DFT results

Q: What does HSE06 hybrid DFT give for C1 Hg1 N2 (R-3m)?
A: The electron effective mass is 0.47 electron masses.

Task: estimate the mBJ result for ordered LiTa<sub>0.5</sub>Nb<sub>0.5</sub>FeSn (P-4m2) (SL with (m, n) = (1, 1)).
Answer: electron effective mass 0.42 electron masses

Q: What does DFT (PBEsol) give for RbLaS2 (R-3m)?
A: The electron effective mass is 0.64 electron masses.

Q: What does SCAN+rVV10 give for O4 Sn1 Zr1 (Cmmm) (SL with (m, n) = (1, 1))?
A: The electron effective mass is 0.39 electron masses.

Task: estimate the r2SCAN meta-GGA result for Cd1 Cu2 Ge1 S2 Se2 (Fmm2) (SL with (m, n) = (1, 1)).
Answer: electron effective mass 0.10 electron masses

Q: What does DFT (PBEsol) give for ordered Na<sub>0.5</sub>Li<sub>0.5</sub>ScS<sub>2</sub> (P3m1) (SL with (m, n) = (2, 2))?
A: The electron effective mass is 0.76 electron masses.

Q: What does rev-vdW-DF2 give for Ag1 O2 P1 (Pm) (remark: doubtful)?
A: The electron effective mass is 0.68 electron masses.

Task: estimate the r2SCAN meta-GGA result for ordered Ba<sub>0.5</sub>Sr<sub>0.5</sub>Se<sub>0.25</sub>S<sub>0.25</sub>Te<sub>0.5</sub> (Pm) (SL with (m, n) = (2, 2)) (remark: doubtful).
Answer: electron effective mass 0.41 electron masses